Calculated properties

According to r2SCAN meta-GGA, rhombohedral GaS (gallium monosulfide) (space group #166) (carriers: holes, per-atom: 0.05) has a SC transition temperature (r2SCAN, hole-doped, 0.05 h⁺/atom) of 0.2 K, a r2SCAN-based critical temperature for superconductivity in anisotropic theory under p-type doping of 0.05 holes per atom of 0.2 K, a r2SCAN λ_ep at a hole doping of 0.05 h⁺/atom of 0.35 and an ω_log (r2SCAN, 0.05 holes/atom) of 12.9 meV.

According to r2SCAN meta-GGA, cubic IrAsTe (space group #198) (carriers: holes, per-atom: 0.05) has a SC transition temperature (r2SCAN, hole-doped, 0.05 h⁺/atom) of 2.4 K, a r2SCAN-based critical temperature for superconductivity in anisotropic theory under p-type doping of 0.05 holes per atom of 2.5 K, a r2SCAN λ_ep at a hole doping of 0.05 h⁺/atom of 0.49 and an ω_log (r2SCAN, 0.05 holes/atom) of 19.3 meV.

At the r2SCAN meta-GGA level, chalcopyrite magnesium silicon arsenide (carriers: holes, per-atom: 0.05) shows a SC transition temperature (r2SCAN, hole-doped, 0.05 h⁺/atom) of 2.9 K, a r2SCAN-based critical temperature for superconductivity in anisotropic theory under p-type doping of 0.05 holes per atom of 3.1 K, a r2SCAN λ_ep at a hole doping of 0.05 h⁺/atom of 0.54 and an ω_log (r2SCAN, 0.05 holes/atom) of 18.1 meV.